1. (010)-oriented HfZr2N surface [Immm], d_slab = 8.8 Å: DFT (LDA) work function 3.06 eV
2. AuBiTe, slab model of the (001) surface, around 10 Å in thickness, indices relative to the ordered structure's axes: DFT (LDA) work function 4.37 eV
3. (11-20)-oriented Nb4GaC2P surface [P-6m2], d_slab = 8.0 Å: DFT-HSE06 work function 3.73 eV
4. (010)-oriented Sr3Au4Al2 surface [C2/m], d_slab = 4.6 Å: DFT-r2SCAN work function 3.08 eV